Computed values

Formula & Space group & System & Theory & Result \\
\hline
Mg$_2$IrO$_4$ & Pbam, orthorhombic & - & DFT (r2SCAN) & V/N 10.6 Å³/atom \\
ordered AlTe$_{0.5}$S$_{2.5}$ & C2/m, monoclinic & - & r2SCAN+rVV10 & net magnetization 0.00 μ_B/atom \\
Sc$_2$SiTe$_5$ & P2/m, monoclinic & - & r2SCAN+rVV10 & V/N 31.0 Å³/atom \\
K$_2$AsSe$_3$ & C2/m, monoclinic & - & r2SCAN+rVV10 & computed minimum vertical gap between the valence and conduction bands 1.83 eV \\
Ni$_2$NbSi & P6$_3$/mmc, hexagonal & - & PET-MAD, harmonic, on a structure that the potential relaxed and DFT didn't & lowest zone-center optical phonon frequency (MLIP, imaginary shown as negative) 133 cm⁻¹; ω$_{max}$(Γ) (MLIP, no LO-TO splitting) 382 cm⁻¹; MLIP-predicted frequency of the softest cell-doubling mode (negative for an unstable mode) 79 cm⁻¹; frequency of the most unstable phonon mode with a machine-learned interatomic potential (negative, or 0 if all modes are stable) 0 cm⁻¹; upper limit of the phonon spectrum predicted by an ML potential 391 cm⁻¹; average phonon frequency from a machine-learning interatomic potential 214 cm⁻¹ \\
Cu$_4$SnTe$_4$ & I$\bar{4}$, tetragonal & spin-unpolarized & r2SCAN+rVV10 & ρ 7.09 g/cm3; E$_{coh}$ per atom 3.26 eV atom⁻¹; density of states at the Fermi level 0.695 per eV per atom \\
Sr$_3$Ge$_2$O$_7$ & I4/mmm, tetragonal & - & DFT (r2SCAN) & shear modulus of elasticity 96 GPa; elastic modulus 237 GPa \\
Ni$_2$Rh$_2$O$_5$ & C2/m, monoclinic & - & r2SCAN+U & maximum local moment m$_{max}$ 1.66 μ_B; magnetization 0.00 T; FM stabilisation energy against the most favourable competing order -30 meV per magnetic atom \\